Formula & Symmetry & Method & Average Bader charge of Rb [e] & Average Bader charge of Na [e] & Average Bader charge of H [e] & Average Bader charge of S [e] \\
\hline
RbNa(SH)2 & I4/m & r2SCAN & 0.82 & 0.86 & -0.05 & -0.79 \\